Calculations on monoclinic ordered InAs0.75P0.25 [Cm, No. 8] with PBE yield an InP–InAs mixing energy (P63mc endmembers as reference) of 5.106 meV per atom.

Calculations on monoclinic ordered InAs0.5P0.5 [Cm, No. 8] with optB86b-vdW (remark: doubtful: it includes the strain energy of another functional's geometry) yield an InP–InAs mixing energy (P63mc endmembers as reference) of 6.359 meV per atom.